Calculations on a MnFeTe2(10-10) slab in P-3m1, no. 164 (t_film = 10.6 Å) with MACE-MPA-0 (machine-learned potential) yield a specific surface energy of 0.30 J m-2.
With PBE, we obtain for the (001) surface of Ni2GeSi in P21 (4.6 Å film) (remark: doubtful: it includes the strain energy of another functional's geometry) a specific surface energy of 0.71 J m-2.
With PBEsol, we obtain for TiTaRu2 in P4/mmm, no. 123 an atomic volume of 14.8 Å³ per atom.
With LDA, we obtain for a freestanding sheet of Bi2InSbS2Te4 in Pm, no. 6 (thickness 1 layer) (remark: doubtful) an ionization potential (IP) of 5.32 eV.
Calculations on La substituting for Zr in BaSrHfZrO6 in P4/mmm (1 in 4) with PBE (remark: doubtful: the moment doesn't fit the electron count, so bands are partly filled on this k-mesh) yield a total spin moment m_s of the cell of 0.569 Bohr magnetons and a largest atomic spin magnetic moment of 0.097 Bohr magnetons.
With PBEsol, we obtain for a Li2GaPTe(110) slab in P4/mmm, no. 123 (t_film = 5.1 Å) (remark: doubtful: it includes the strain energy of another functional's geometry) a specific surface energy of 0.41 J m-2.
Calculations on a Ta2AsP(010) slab in Imm2, no. 44 (t_film = 3.4 Å) with PBE+SOC yield an electron affinity χ of 4.79 eV.
Calculations on Co2SbAsS2 in P2_1, no. 4 with PET-OMat-S (machine-learned potential) (remark: without LO-TO splitting) yield a highest optical phonon frequency at Γ of 365 cm-1.
Calculations on Cd2ZnTe3 in P3m1 with PET-MAD-S 1.6+D3(BJ) (machine-learned potential) yield an E_f of -0.53 eV atom⁻¹.
Calculations on P on the C site in rocksalt tantalum monocarbide (1-in-16 replacement) with PBEsol yield a unit-cell parameter a of 4.481 Å, an avg. dopant–NN distance (6 neighbors) of 2.406 Å and a per-atom volume change ΔV/V_0 of 2.900 %.
Experiment gives InN (P63mc) an electron affinity of 5.8 eV (approximate). With BLYP, we obtain for a cubic indium(III) nitride(110) slab (t_film = 7.1 Å) an electron affinity χ of 4.40 eV.
Calculations on Ga on the Si site (10-fold site) in PdCuSi2Ge2 in R3m, no. 160 (1-in-8 replacement) with PBE yield a ΔE_sub of -0.62 eV.